Calculated properties

MnB₂O₄ (space group Pbcn), neutral oxygen vacancy defect (VO) | r2SCAN+U | ΔM_tot per vacancy 0.00 μ_B
La3Rh2B2N3 (space group I4/mmm), neutral N vacancy | r²SCAN | ΔM_tot per vacancy 0.95 μ_B
SnMgCu₂Te₄ (space group I4̄2m), neutral copper vacancy defect (VCu) | r2SCAN+rVV10 | ΔM_tot per vacancy 0.00 μ_B
Rh₃La₄Si (space group Pmm2), neutral lanthanum vacancy defect (VLa) | r²SCAN | ΔM_tot per vacancy 0.61 μ_B
Cd₄TeSe₃ (space group Pmm2), neutral cadmium vacancy defect (VCd) | r2SCAN+rVV10 | ΔM_tot per vacancy 0.00 μ_B
Sr2HfS4 (space group Pbam), neutral S vacancy | r²SCAN | ΔM_tot per vacancy 1.53 μ_B
FePd13 (space group C2/m), neutral Fe vacancy | r²SCAN | ΔM_tot per vacancy -3.08 μ_B
orthorhombic antiperovskite Ca₃AsN, neutral calcium vacancy defect (VCa) | r²SCAN | ΔM_tot per vacancy 0.00 μ_B
Mn₂CaF₆ (space group P4₂/mnm), neutral manganese vacancy defect (VMn) | r2SCAN+U | ΔM_tot per vacancy 3 μ_B
tetragonal yttrium pyrogermanate, neutral oxygen vacancy defect (VO) | r²SCAN | ΔM_tot per vacancy 0.00 μ_B
Cu₃SbTe₄ (space group I4̄2m), neutral copper vacancy defect (VCu) | r2SCAN+rVV10 | ΔM_tot per vacancy 0.00 μ_B
Zr₂HfN₄ (space group Pnma), neutral nitrogen vacancy defect (VN) | r²SCAN | ΔM_tot per vacancy 0.60 μ_B
TlCa₃N (space group Pm3̄m), neutral nitrogen vacancy defect (VN) | r²SCAN | ΔM_tot per vacancy 0.00 μ_B
SnPt₂Li₆ (space group R3̄m), neutral platinum vacancy defect (VPt) | r²SCAN | ΔM_tot per vacancy 0.00 μ_B
beta-cobalt orthosilicate, neutral oxygen vacancy defect (VO) | r²SCAN | ΔM_tot per vacancy 0.00 μ_B
α-MnS (space group Fm-3m), neutral Mn vacancy | r2SCAN+rVV10 | ΔM_tot per vacancy 3.05 μ_B
Al₂Zn₂S₅ (space group C2), neutral zinc vacancy defect (VZn) | r²SCAN | ΔM_tot per vacancy 2 μ_B
hexagonal GeSb4Te7 (space group P-3m1), neutral Te vacancy | r2SCAN+rVV10 | ΔM_tot per vacancy 0.00 μ_B
AgHgS (space group P21/c), neutral Ag vacancy | r²SCAN | ΔM_tot per vacancy 0.00 μ_B
GaLa₃Se₂ (space group Immm), neutral gallium vacancy defect (VGa) | r2SCAN+rVV10 | ΔM_tot per vacancy 0.00 μ_B
Ca4Bi2O (space group I4/mmm), neutral Ca vacancy | r²SCAN | ΔM_tot per vacancy 0.00 μ_B
Zn2SiSe4 (space group I-42m), neutral Se vacancy | HSE | ΔM_tot per vacancy 0.00 μ_B
BiIn₂Se (space group P3̄m1), neutral selenium vacancy defect (VSe) | r2SCAN+rVV10 | ΔM_tot per vacancy 0.00 μ_B
ZnCu₂GeTe₂S₂ (space group C2), neutral sulfur vacancy defect (VS) | r²SCAN | ΔM_tot per vacancy 0.00 μ_B